Calculated properties

an O vacancy near the interface of orthorhombic HfO2(100) on amorphous SiO2, 5.7 Å into the amorphous SiO2 from interface 1, at a site bonded to 2 Si | HSE06 hybrid DFT (remark: one site in one model; includes a wider rearrangement of the stack; not converged with the cell's size; this method missed its lab check) | ε(0/-2) above the valence band of orthorhombic-phase HfO2 5.26 eV | E_CBM(orthorhombic HfO2) − ε(0/-2) 0.77 eV | thermodynamic transition level ε(0/-2) relative to the valence band maximum of amorphous SiO2 5.74 eV | (0/-2) charge transition level below the CBM of amorphous SiO2 1.74 eV
single oxygen vacancy near the interface between (100)-oriented orthorhombic HfO2 and the amorphous Al2O3 beneath it, depth 0.1 Å into o-HfO2 measured from interface 2, 1 Al + 2 Hf coordination | HISS (remark: one site in one model; a metastable level in HSE06; includes a wider rearrangement of the stack; the same calculation in HSE06 missed its lab check) | ε(-1/-2) above the valence band of orthorhombic-phase HfO2 6.09 eV